## amorphous SiO₂ bearing 4.1 OH groups per square nanometer, surface O atom (bonded to H and Si, and to Zr of the adsorbate; donating an H bond to O; 1.3 Å below the adsorbate-free surface's top heavy atom; one of 2 alike) beside intact adsorbed ZrCl4, adsorbate coverage of 0.69 per nm²
r2SCAN ΔSCF on r2SCAN+rVV10 geometries results
remark: its lab check passed, but had no case like this; one small patch, and a learned potential made the glass; the surface is metastable, as it has a lower form
O 1s BE (vs. E_vac of the adsorbate-free surface, one-point calibration to experiment): 538.95 eV
O 1s core-level shift with respect to the substrate line: 0.75 eV
initial-state part of BE(O 1s) − BE(substrate O 1s): 0.75 eV
ΔBE_final(O 1s) vs. substrate peak: 0.00 eV